Calculated properties

Q: What does r2SCAN+D3(BJ) give for a sheet of TaMo3Se8 (Cm) (2 monolayers)?
A: The average nearest-neighbor distance is 2.532 Å, the geometric thickness (center to center of the outermost atoms) is 9.764 Å and the average spacing between adjacent layers is 6.397 Å.

Q: What does r2SCAN meta-GGA give for the point defect Sb_W in a sheet of TaWSe4 (25% Sb-doped)?
A: The mean density of states in a window of roughly ±0.4 eV centred on EF is 0.285 states/eV per atom.